Simulation summary

[GGA-PBEsol] tetragonal TlNaBa2I6 [P4/mmm, no. 123]: reciprocal of the direction-averaged inverse hole effective mass = 1.788 m0
[GGA-PBE] rhombohedral In5P4As [R3m, no. 160], +3% biaxial strain in (0001), no Poisson relaxation: strain energy = 19.45 meV atom⁻¹, mean in-plane stress σ∥ (positive = tensile) = 3.589 GPa
[GGA-PBEsol] Heusler MnPd2Al [Fm-3m]: electronic density of states near the Fermi level (within about 0.2 eV) = 0.471 states/eV per atom, mean magnitude of the group velocity on the Fermi surface = 6.451 10⁵ m/s, degree of spin polarisation around EF = -19.70 %, maximum local spin moment = 3.718 μ_B; vs experiment: MnPd2Al (phase not stated): ordered moment 4.4 μB (for Mn, disordered, neutron diffraction)
[PBE+D3(BJ)] trigonal SnReS2Se2 [P3m1, no. 156]: average volume per atom = 21 Å³ per atom
[DFT-LDA] Sr2RuSnO6 [C2/m]: net spin moment = 0.2 Bohr magnetons per atom
[PET-OMat-S (machine-learned potential)] tetragonal Li3Co4O4F3 [I4/mmm, no. 139], -2% biaxial strain parallel to (001): average volume per atom = 9 Å³ per atom
[GGA-PBE] rhombohedral Mg2PCl [R3m, no. 160], +1.2% biaxial strain parallel to (0001): lowest zone-center optical phonon frequency (negative if imaginary) = 71.76 cm^-1
[GGA-PBE] RuCu2Al3 [Fmm2]: average volume per atom = 14 Å³ per atom